## InBP2 (11-20) surface [P3m1], film thickness 5.5 Å
PBE results
mean distance to the nearest neighbour: 2.096 Å
distance between the film's outermost nuclei: 4.324 Å
shortest distance between two atoms: 1.907 Å

## Ru2Ti [I41/amd]
PET-MAD-S 1.6 (machine-learned potential) results
volume: 14.3 Å³ per atom

## Zr2HfCN2 [I4mm], titanium substituting for hafnium, 1 out of 5
PBE results
lattice constant a: 3.249 Å
lattice constant c: 13.85 Å
mean distance from the doped site to its 6 nearest neighbours: 2.284 Å
change in volume per atom: -0.878 %

## Fe2Mn [Fmmm]
MEAM (force field) results
remark: without LO-TO splitting
highest zone-center phonon: 247 cm⁻¹

## ordered BaGe0.5Si0.5 [Amm2]
MACE-MPA-0 (machine-learned potential) results
remark: without LO-TO splitting
highest zone-center phonon: 223 cm⁻¹

## CuSbPCl [P3m1]
PBE+D3(BJ) results
formation energy: -0.17 eV per atom

## ScLuMg6 [P-6m2], neutral magnesium-site vacancy (site 1 of 2), supercell of 24 atoms
PBEsol results
density of states within about 0.4 eV of the Fermi level: 0.812 states/eV per atom

## AlTiSc6N8 [Fm-3m]
MACE-MPA-0 (machine-learned potential) results
shear modulus (Hill average): 164.0 GPa
Young's modulus (Hill average): 396.0 GPa
highest zone-centre vibration of the computed cell: 652.5 cm⁻¹
energy of mixing from Sc3AlN4 and Sc3TiN4 in the Pm-3m structure: -10.17 meV/atom